Relaxed structures from a DFT study of Cd on Si's site in SiC (P63mc); 4H polytype, on the hexagonal site of Si

They can include metastable forms, forms that only their symmetry keeps from distorting, and reference structures, such as a clean host or a free molecule. Many lattices were held, and may come from another functional. Learned potentials proposed many of the starting structures, and made any amorphous part.

A supercell with the defect (80 C, 1 Cd and 79 Si atoms, charge -1, net moment 1 μB), relaxed in HSE06:
160
Lattice="-6.1558 10.6622 0 7.6948 -2.6655 -10.0772 -12.3116 -5.3311 0" pbc="T T T"
Si -4.615 2.673 -10.041
Si -1.543 2.677 -10.038
Si -3.076 5.324 -10.032
C -6.158 -5.331 -8.192
C -3.075 -5.332 -8.193
C -7.695 -2.666 -8.189
C -4.615 -2.662 -8.192
C -1.537 -2.663 -8.192
C 1.539 -2.663 -8.185
C 4.615 -2.667 -8.193
C -9.235 0 -8.187
C -6.163 0.001 -8.195
C -3.074 0.008 -8.198
C 0 0.003 -8.187
C 3.071 0.003 -8.197
C -10.775 2.666 -8.188
C -7.699 2.658 -8.196
C 1.542 2.665 -8.183
C -6.148 5.333 -8.198
C 0 5.332 -8.185
C -4.64 2.654 -8.147
C -1.516 2.658 -8.145
C -3.076 5.359 -8.143
Si -4.618 -6.219 -7.556
Si -6.157 -3.555 -7.561
Si -3.074 -3.555 -7.565
Si 0 -3.556 -7.56
Si -7.696 -0.89 -7.56
Si -4.617 -0.875 -7.579
Si -1.541 -0.885 -7.562
Si 1.534 -0.888 -7.559
Si 4.605 -0.893 -7.573
Si -9.237 1.779 -7.558
Si -3.078 1.782 -7.551
Si 3.078 1.776 -7.558
Si -7.683 4.435 -7.576
Si 1.537 4.442 -7.556
Si -0.004 7.11 -7.557
Si -6.166 1.772 -7.545
Si 0.008 1.774 -7.538
Si -4.614 4.442 -7.55
Si -1.539 4.444 -7.545
Si -3.08 7.118 -7.538
C -7.723 -6.232 -5.703
C -9.235 -3.556 -5.662
C -6.16 -3.556 -5.67
C -3.073 -3.555 -5.674
C -10.773 -0.888 -5.659
C -7.697 -0.89 -5.662
C -4.618 -0.864 -5.697
C -1.543 -0.888 -5.664
C 1.527 -0.891 -5.664
C -12.315 1.78 -5.661
C -9.237 1.779 -5.662
C -6.162 1.771 -5.654
C -3.075 1.781 -5.655
C -10.774 4.446 -5.665
C -7.67 4.428 -5.703
C -4.612 4.441 -5.656
C -1.534 4.446 -5.651
C -6.158 7.105 -5.664
C 0.007 1.773 -5.646
C -3.085 7.111 -5.649
Si -4.615 -2.649 -5.088
Si -9.204 5.317 -5.06
Si -6.189 -5.348 -5.048
Si -10.768 -2.665 -5.033
Si -7.692 -2.668 -5.037
Si -1.541 -2.667 -5.04
Si -12.309 0.006 -5.034
Si -9.233 0.004 -5.038
Si -6.157 0 -5.043
Si -3.078 0.006 -5.041
Si -0.004 -0.002 -5.033
Si 3.069 -0.006 -5.041
Si -10.775 2.677 -5.036
Si -7.693 2.667 -5.043
Si -4.618 2.664 -5.039
Si -1.534 2.669 -5.035
Si -6.15 5.326 -5.039
Si -3.075 5.332 -5.034
Si -4.622 7.997 -5.035
Si -1.547 8.001 -5.036
C -4.605 -2.391 -3.261
C -9.012 5.237 -3.252
C -9.289 -5.332 -3.151
C -6.161 0.015 -3.152
C -3.064 0.03 -3.15
C -7.677 2.647 -3.152
C -12.532 5.221 -3.243
C -7.689 7.995 -3.15
C -10.775 -2.664 -3.145
C -7.701 -2.671 -3.147
C -12.303 0.005 -3.146
C -9.235 0.001 -3.148
C -0.016 -0.002 -3.145
C -13.874 2.632 -3.147
C -10.774 2.678 -3.147
C -4.612 2.661 -3.148
C -1.531 2.675 -3.145
C -6.107 5.33 -3.149
C -3.066 5.32 -3.145
C -4.623 7.993 -3.147
Si -7.729 -4.471 -2.533
Si -10.794 -4.444 -2.52
Si -12.306 -1.768 -2.519
Si -9.234 -1.778 -2.519
Si -6.176 -1.766 -2.509
Si -3.051 -1.749 -2.515
Si -13.852 0.878 -2.52
Si -10.77 0.903 -2.52
Si -7.698 0.888 -2.516
Si -4.614 0.89 -2.519
Si -1.536 0.903 -2.517
Si -15.397 3.552 -2.526
Si -12.348 3.556 -2.534
Si -9.214 3.558 -2.528
Si -6.147 3.557 -2.523
Si -3.075 3.552 -2.519
Cd -10.781 6.188 -2.5
Si -7.657 6.204 -2.529
Si -4.595 6.217 -2.519
Si -6.157 8.884 -2.517
C -10.777 -4.442 -0.623
C -12.309 -1.774 -0.623
C -9.232 -1.775 -0.623
C -6.15 -1.777 -0.619
C -13.849 0.888 -0.622
C -10.769 0.895 -0.624
C -7.693 0.891 -0.622
C -4.617 0.888 -0.623
C -1.539 0.891 -0.621
C -15.393 3.553 -0.629
C -12.315 3.563 -0.625
C -9.229 3.567 -0.626
C -6.155 3.556 -0.626
C -3.077 3.554 -0.623
C -13.854 6.215 -0.625
C -7.691 6.218 -0.623
C -4.612 6.219 -0.621
C -9.234 8.884 -0.621
C -6.156 8.885 -0.62
C -10.773 6.23 -0.362
Si -10.772 -2.666 -0.004
Si -7.69 -2.673 -0.009
Si -12.309 0.003 -0.004
Si -9.234 0.002 -0.004
Si -6.155 -0.002 0
Si -3.079 -0.005 -0.002
Si -0.002 -0.001 0
Si -13.85 2.671 -0.009
Si -10.773 2.68 -0.014
Si -7.699 2.673 -0.004
Si -4.621 2.666 -0.006
Si -1.538 2.667 -0.001
Si -15.389 5.328 -0.008
Si -6.158 5.332 -0.001
Si -3.076 5.331 -0.001
Si -7.698 7.991 -0.003
Si -4.617 7.996 -0.002
